Compound  Symmetry  Case  Theory  Remark  Result
Zr2O3  P42/nmc  -  r2SCAN  -  calculated band gap 0.00 eV
In8GaPb2  C2/m  -  r2SCAN  -  E_f 0.03 eV/atom
Gd3Mg2AlSi2O12  I4_1/acd  -  r2SCAN  the magnetic order is undecided  magnetization M 0.00 μ_B/atom
SrPd3O4  Pm-3n  -  r2SCAN  -  E_f -1.32 eV/atom
Bi2GeO5  Cmc2_1  -  HSE06 with spin-orbit coupling  -  offset of the smallest direct gap above the band gap from the HSE06 hybrid functional with spin-orbit interaction 0.16 eV
Li3Zr3Rh3Sn2Si  Imm2  -  r2SCAN+rVV10  -  cell volume per atom 15.9 A^3/atom
MnFe2O5  Cc  -  r2SCAN+U  -  largest site-resolved magnetic moment 3.95 Bohr magnetons; spontaneous magnetization 0.00 T; magnetic energy difference ΔE = E_other − E_FM (lowest-energy other order) -134 meV per magnetic atom
SrPbSe2  R-3m  -  HSE06 with spin-orbit coupling where it matters, averaged at 300 K  -  ⟨m_h*⟩ (HSE06) 0.36 mₑ
Cu4MgTa3O12  R3  temperature: 300  r2SCAN+U  without scattering by spins  largest principal value of the r2SCAN+U BTE lattice thermal conductivity tensor at 300 K 4.95 W/(m·K); average κ_L at 300 K without isotope scattering (r2SCAN+U, phonon BTE) 4.58 W/(m·K); a-axis lattice thermal conductivity κ_lat at 300 K (r2SCAN+U, phonon BTE) 4.36 W/(m·K); b-axis lattice thermal conductivity κ_l at T = 300 K from Boltzmann transport theory at the r²SCAN+U level 4.36 W/(m·K); r²SCAN+U Boltzmann transport lattice thermal conductivity κ_lat along [001] at 300 K 4.95 W/(m·K)
Mn3Al3Si2N8  P3m1  -  r2SCAN  -  largest site-resolved magnetic moment 3.60 Bohr magnetons; spontaneous magnetization 0.00 T; magnetic energy difference ΔE = E_other − E_FM (lowest-energy other order) -231 meV per magnetic atom
Tl3Sc3Te2Se4  C2/m  -  HSE06  -  calculated lowest direct bandgap 1.33 eV
ReSiB3As4  P3m1  -  r2SCAN  -  theoretical density 6.75 g/cm^3; signed distance to the hull of all other phases (positive above) 151 meV/atom; cohesive energy per atom 4.76 eV/atom
BiTh3Te2  P-3m1  spin-orbit: if heavy  Ziman's formula (on r2SCAN's electron-phonon coupling, with PBEsol's spin-orbit correction)  -  d ln ρ_e-ph/dT at T = 300 K (r2SCAN, SOC-corrected where applicable) 0.344 % per K
Pd2PtS3  P4_2/mmc  -  r2SCAN  -  cell volume per atom 18.8 A^3/atom
Ti4Ag9C3  P2/m  -  PBEsol  -  cell volume per atom 14.5 A^3/atom
MgNiO2  R-3m  temperature: 300  HSE06  -  4ph share of the total scattering rate of heat-carrying phonons at 300 K (HSE06 phonon BTE) 6.1 %; phonon MFP at 50% of cumulative κ_L at 300 K from the HSE06 Boltzmann transport equation 45.3 nm